Calculations on CaCuAs2 (Pnma) with r2SCAN meta-GGA yield a cell volume per atom of 19.9 Å³ per atom.
With HSE06 hybrid DFT, we obtain for Al₂BeSiN₄ (#121) a computed smallest direct gap of 4.69 eV.
Calculations on yttrium nitride (Y₄N₃) (#166) with r2SCAN meta-GGA yield a density of 5.44 g cm⁻³, an energy relative to competing phases of 20 meV/atom, an atomisation energy per atom of 6.07 eV/atom and a DOS at the Fermi level of 0.22 per eV per atom.
With r²SCAN+rVV10, we obtain for Zn₅Te₄Se(210) surface (#82) an IP of 5.48 eV.
With r²SCANh, we obtain for Pb15Tm8CdSb8O48 (P1) (remark: 4f moments left out) a net magnetic moment μ of 0.00 μ_B/atom.
With r2SCAN meta-GGA, we obtain for Sn₂Zr₄CN(001) surface (#51) a surface formation energy of 1.49 J/m2.
Calculations on Th₃Pd₄ intermetallic (#148) with r²SCAN+rVV10 yield a net magnetic moment μ of 0.00 μ_B/atom.
Calculations on scandium molybdenum rhenium oxide (Sc₁₅Mo₈ReO₄₈) (#42) with r2SCAN meta-GGA yield a density of 4.74 g cm⁻³, an energy relative to competing phases of 52 meV/atom and an atomisation energy per atom of 6.44 eV/atom.